Simulation summary

According to r²SCAN, TaAlGe (Fdd2) has a work of adhesion to the (001) face of MgO calculated with the r²SCAN meta-GGA of 0.88 J/m2.
At the r²SCAN+rVV10 level, Fm-3m ScSb (100)/P63/mmc Ru (10-10) shows a W_sep of 3.08 J/m2, a shortest nearest-neighbour distance across the interface of 2.54 Å and a contact potential difference (CPD) of -0.568 eV.
According to r²SCAN+rVV10, Fm-3m Au (111)/Cmcm AgCuS (001) has a shortest nearest-neighbour distance across the interface of 2.44 Å and an interfacial dipole shift of 0.0296 eV.
According to r²SCAN+rVV10 with HSE06 band edges, Fd-3m Si (110) with a Pnnm CaBr2 (110) overlayer, lattice match 2 has a valence band discontinuity ΔE_v (positive if higher in CaBr2) of -2.35 eV and a conduction band discontinuity ΔE_c (positive if higher in CaBr2) of 2.42 eV.
At the r²SCAN+rVV10 level, Pm-3n Mo3Ga (100)/P4/nmm Ba2OTe (001) (remark: this method failed a lab check: work of separation) shows a W_sep of 1.39 J/m2.
At the r²SCAN+rVV10 level, Pmmn RuB2 (100)/Pnnm InS (010), lattice match 2 (remark: this method failed a lab check: work of separation) shows a W_sep of 2.29 J/m2.
According to r²SCAN+rVV10, P63/mcm Zr5Ge3 (0001)/Fd-3m ScNi2 (111) has a W_sep of 4.12 J/m2, a shortest nearest-neighbour distance across the interface of 2.61 Å and a contact potential difference (CPD) of -1.68 eV.
According to r²SCAN+rVV10 with HSE06 band edges, Fm-3m CaF2 (111) with a Pbcn AlTaO4 (010) overlayer has a valence band discontinuity ΔE_v (positive if higher in AlTaO4) of 2.92 eV and a conduction band discontinuity ΔE_c (positive if higher in AlTaO4) of -1.59 eV.
According to r²SCAN with HSE06 band edges, HfGe2 on Ge (001) has an n-SBH of 0.599 eV and a p-SBH of 0.0533 eV.
According to r²SCAN+rVV10, P63/mmc Ti2AlN (0001)/P-6m2 WC (10-11), lattice match 3 has a W_sep of 5.13 J/m2, a shortest nearest-neighbour distance across the interface of 2.32 Å and a contact potential difference (CPD) of 0.693 eV.
According to HSE06 + spin-orbit coupling, an In0.25Ga0.75P/AlAs heterostructure grown on Al0.6875Ga0.3125As(001) has a conduction band discontinuity ΔE_c (positive if higher in AlAs) of -0.103 eV, a valence band discontinuity ΔE_v (positive if higher in In0.25Ga0.75P) of 0.198 eV, a theoretical band gap E_g of In0.25Ga0.75P of 1.89 eV and a theoretical band gap E_g of AlAs of 1.99 eV.
According to r²SCAN+rVV10, R-3m RbLaS2 (10-14)/I4/mmm Ca4P2O (001) has a W_sep of 1.22 J/m2, a shortest nearest-neighbour distance across the interface of 2.71 Å and an interfacial dipole shift of -0.181 eV.
At the r²SCAN with hybrid band edges level, the Zn0.6B0.4O1.2–4H-SiC interface (remark: a learned potential made the glass) shows a valence band discontinuity (hole barrier) of 2.48 eV.
According to r²SCAN, FeSi-type CoSi has a formation enthalpy of -0.48 eV/atom. Measurements on CoSi (P213) find a formation enthalpy of -24 kcal/mol (FeSi type).
At the r²SCAN+rVV10 with HSE06 band edges level, a film of Pa-3 CoS2 (100) on I-4 Cu2ZnSnSe4 (100) (remark: this method failed a lab check: a barrier's change between two metals on one substrate) shows an n-SBH of 0.354 eV and a p-SBH of 0.409 eV.
At the r²SCAN+rVV10 level, C2/m Al2O3 (100)/Pnma CaSnO3 (010) shows a W_sep of 2.09 J/m2, a shortest nearest-neighbour distance across the interface of 1.89 Å and an interfacial dipole shift of 0.298 eV.
According to r²SCAN+rVV10, P4mm PbTiO3(100) on I4/mmm Bi2O2Se(101) has a W_sep of 0.992 J/m2, a shortest nearest-neighbour distance across the interface of 1.89 Å and an interfacial dipole shift of 0.875 eV.
At the r²SCAN+rVV10 level, Pbca HfO2 (001)/Pmc21 ScAlN2 (010) [wurtzite (10-10)] shows a W_sep of 2.24 J/m2, a shortest nearest-neighbour distance across the interface of 2.02 Å and an interfacial dipole shift of 2.05 eV.
According to HSE06 + spin-orbit coupling, a Zn0.375Cd0.625S0.0625Se0.9375/Al0.6875Ga0.3125As0.5Sb0.5 heterostructure grown on ZnS0.25Te0.75(110) (remark: this method failed a lab check: barrier for electrons) has a conduction band discontinuity ΔE_c (positive if higher in Al0.6875Ga0.3125As0.5Sb0.5) of 0.983 eV.
According to r²SCAN+rVV10, F-43m ZnTe(111)B on R-3c Ga2O3(0001) has a W_sep of 1.09 J/m2, a shortest nearest-neighbour distance across the interface of 1.98 Å and an interfacial dipole shift of 0.0432 eV.
According to r²SCAN+rVV10, a SnSe/WS2 heterobilayer has an interlayer binding energy per unit area of 20.1 meV/Å², an interlayer distance of 3.33 Å and a dipole-induced potential step at the interface of -0.0630 eV.
At the r²SCAN+rVV10 level, P63mc AlN (11-20)/F-43m AlP (110) shows a W_sep of 1.43 J/m2, a shortest nearest-neighbour distance across the interface of 1.85 Å and an interfacial dipole shift of -1.02 eV.
According to r²SCAN+rVV10 with HSE06 band edges, a film of Pnma IrGe (001) on I4/mmm KAgO (110), lattice match 2 (remark: this method failed a lab check: a barrier's change between two metals on one substrate) has an n-SBH of 0.554 eV and a p-SBH of 2.41 eV.
At the r²SCAN+rVV10 level, P21/c Mg3P2O8 (011)/P63mc GaN (11-20) shows a W_sep of 0.787 J/m2, a shortest nearest-neighbour distance across the interface of 1.93 Å and an interfacial dipole shift of -0.0119 eV.
According to r²SCAN+rVV10, Aea2 Si2CN4 (100)/I-42d CuInSe2 (110) has a W_sep of 0.803 J/m2, a shortest nearest-neighbour distance across the interface of 2.11 Å and an interfacial dipole shift of 0.706 eV.
At the r²SCAN+rVV10 with HSE06 band edges level, I-42m Zr3GeO8 (103) with an I-42d CuAlS2 (101) overlayer shows a valence band discontinuity ΔE_v (positive if higher in CuAlS2) of 2.41 eV and a conduction band discontinuity ΔE_c (positive if higher in CuAlS2) of -0.169 eV.
At the r²SCAN+rVV10 with HSE06 band edges level, a film of Cmcm FeAl6 (100) on R-3m CdCN2 (01-12) (remark: this method failed a lab check: a barrier's change between two metals on one substrate) shows an n-SBH of 1.82 eV and a p-SBH of 1.77 eV.
At the r²SCAN+rVV10 with HSE06 band edges level, P3121 Te (10-10) with an I-42d CuInTe2 (110) overlayer shows a valence band discontinuity ΔE_v (positive if higher in CuInTe2) of 0.0564 eV and a conduction band discontinuity ΔE_c (positive if higher in CuInTe2) of 0.476 eV.
At the r²SCAN with HSE06 band edges level, Bi on Ge (111) shows an n-SBH of 0.628 eV and a p-SBH of 0.0250 eV.
At the r²SCAN+rVV10 level, C2/m PaOBr3 (001)/Pnma Nd2S3 (101), lattice match 2 shows a W_sep of 0.401 J/m2, a shortest nearest-neighbour distance across the interface of 2.85 Å and an interfacial dipole shift of 0.675 eV.
At the r²SCAN+rVV10 with HSE06 band edges level, P63/mmc ScAl3C3 (0001) with a P-3m1 MgBr2 (0001) overlayer shows a valence band discontinuity ΔE_v (positive if higher in MgBr2) of -5.61 eV and a conduction band discontinuity ΔE_c (positive if higher in MgBr2) of -0.877 eV.
According to r²SCAN, the (33-1) surface of Mg3Se2S (Cc) has a surface energy per unit area of 0.58 J/m2.